First-principles data

According to BEEF-vdW, a (100) slab of PtCoFe2 (space group I-4m2) (thickness t = 3.6 Å) has a magnetic moment per atom of 2.05 μB/atom.
At the HISS level, a (001) film of Fe3Co4 (about 10 Å thick ({100} on the underlying cubic axes), with Mn for the outermost Co) shows a magnetic moment per atom of 2.99 μB/atom.